Crystal  System  Functional  Remark  Ru 3d5/2 BE (vs. E_F, one-point calibration to experiment) [eV]  Ru 3d5/2 binding energy shift relative to the substrate peak [eV]  Initial-state component of the Ru 3d5/2 binding energy shift with respect to the substrate line [eV]  Final-state contribution to the Ru 3d5/2 core-level shift relative to the substrate peak [eV]
Ru(0001) fully covered with fcc-site H  surface Ru atom (bonded to 4 H and 9 Ru, and to Si of the adsorbate; 0.3 Å above the adsorbate-free surface's top heavy atom; one of 2 alike) beside intact adsorbed SiH2(NHtBu)2, coverage 0.63 per nm²  r2SCAN ΔSCF on r2SCAN+rVV10 geometries  its lab check passed, but had no case like this; at best metastable, as a reacted form is lower  279.96  -0.04  -0.17  0.13